Computed values

Task: estimate the transition-state theory on rev-vdW-DF2//r²SCAN+rVV10 (no better than guessing on published processes) result for the initial uptake of tricarbonyl(trimethylenemethane)ruthenium after the inhibitor butylamine (100 Pa; a layer with a one-molecule gap in each cell wherever it stays) on clean TiN(100) vs. amorphous Si3N4 (4.3 NH2/nm², 4.3 NH/nm²) (partial pressure of the precursor: 10 Pa) (remark: this method missed its lab check on sticking probabilities; first steps on ideal surfaces, not a film's selectivity; one patch of a glass that a learned potential made; the limits are for a further step that takes 1 s or no time; the slab has a lower form; this approach missed its lab check on selectivity; uptake on Si3N4 is rough; uptake on TiN(100) is rough).
Answer: lower limit of log10 of the uptake rate on TiN(100) over that on Si3N4 at 150 °C -20.4, lower limit of log10 of the uptake rate on TiN(100) over that on Si3N4 at 250 °C -16.9, lower limit of log10 of the uptake rate on TiN(100) over that on Si3N4 at 350 °C -14.5, upper limit of log10 of the uptake rate on TiN(100) over that on Si3N4 at 150 °C -15.2, upper limit of log10 of the uptake rate on TiN(100) over that on Si3N4 at 250 °C -11.4 and upper limit of log10 of the uptake rate on TiN(100) over that on Si3N4 at 350 °C -9.9